DFT results

1. Ti in place of one Mo atom 4.6 Å below the Si-terminated hexagonal MoSi2(10-11) surface: r2SCAN+rVV10 on rescaled rev-vdW-DF2 geometries (remark: the same calculation in rev-vdW-DF2 missed its lab check on pure metals) energy to replace one molybdenum atom with titanium using the elemental solids as reservoirs -0.27 eV